Computed values

* Zn6Te3S2Se in P-4m2, tetragonal: LDA average electron effective mass 0.11 m_0
* titanium dioxide in Pnma, orthorhombic, N-on-O substitution (NO) (2-fold site), site fraction 1/16: WC total spin magnetic moment of the cell 1 μB, largest single-site spin moment (m_max) 0.781 μB
* YSc6InN8 in Cmmm, neutral N vacancy (next to 2 In and 4 Sc), 32-atom cell: PBE average displacement of first-nearest-neighbor atoms away from the defect site 0.041 Å, maximum host-atom displacement 0.127 Å
* iridium cobalt silicide IrCoSi2 in P21, monoclinic, (001) face, film 4.6 angstroms in thickness: LDA (remark: doubtful: it includes the strain energy of another functional's geometry) E_surf 2.10 J/m^2
* PbSiC2 in P3m1, trigonal: r2SCAN volume per atom 14.1 A^3/atom
* calcium magnesium fluoride CaMgF4 in P4/mmm, tetragonal: PBE Γ-point frequency of the computational cell's topmost phonon branch 438.3 cm-1
* orthorhombic strontium zirconate in Pnma, orthorhombic: PBEsol0 calculated band gap 5.95 eV
* zirconium titanium silicide ZrTiSi2 in Pmn21, orthorhombic: SevenNet-l3i5 (machine-learned potential) formation enthalpy -0.84 eV atom⁻¹